- AgMgInSe3 in Cm, No. 8: DFT (r2SCAN) (remark: doubtful) hole mass (harmonic mean over directions) 0.869 m_e
- Ba2LaRuO6 in R-3, No. 148: PBEsol+DMFT (remark: not the ground state) largest lasting moment of a d shell in the paramagnet 2.396 μB, largest instantaneous moment of a d shell 2.707 μB
- Nb5Ni in Cmmm, No. 65, +2% biaxial strain parallel to (001), zero out-of-plane strain: DFT (r2SCAN) lowest optical phonon at the zone centre (negative if imaginary) 85.32 cm⁻¹
- β-Ge3N4 in P63/m, No. 176, -3% biaxial strain parallel to (10-10), zero out-of-plane strain: evGW0@r2SCAN theoretical band gap 4.8 eV